First-principles data

| Crystal | System | Theory | Remark | Result |
|---|---|---|---|---|
| non-crystalline SiCN hydrogenated to 39 at.% H (cell formula Si36N22C28H54) | reaction Si-H + NH3 → Si-NH2 + H2 of one molecule with one Si-H bond, at one 1.5 Å bond picked for a low transition state, with the attacked Si bonded to 2 H, 1 N and 1 C, and the leaving H to 1 Si, before the molecule comes | r2SCAN+rVV10 | the glass is a bond-switching model | QTAIM charge of the attacked Si center 2.79 e; Bader charge on the leaving H atom -0.68 e |
| organosilicate glass (SiCOH) with two methyl groups to three Si (modelled as Si27C18O45H54) | reaction Si-O + HBr → Si-Br + H-O of one molecule with one Si-O bond, at one 1.64 Å bond picked for a low product, with the attacked Si bonded to 3 O and 1 C, and the leaving O to 2 Si at an angle of 134° to the bond, at the transition state | r2SCAN+rVV10 | the glass is a bond-switching model | QTAIM charge of the attacked Si center 2.98 e; Bader charge on the leaving O atom -1.54 e; net Bader charge on the reacting molecule's Br -0.66 e; transferred-H Bader charge 0.65 e |